DFT (r2SCAN) predicts that the C_{Si}–Ge_{Si} center in 4H-carborundum (4H polytype, charge 0, Cs symmetry, local vibrational mode: the 2nd highest of 4, mainly a stretch of C-C, in a phonon gap) (remark: its lab check passed, but had no case like this) has an isotope shift of the harmonic wavenumber (¹³C in place of ¹²C at the defect's C) of -3.1 cm-1 and an isotope shift of the harmonic wavenumber (¹³C in place of ¹²C at a C 1.66 Å from the defect's C) of -9.7 cm-1.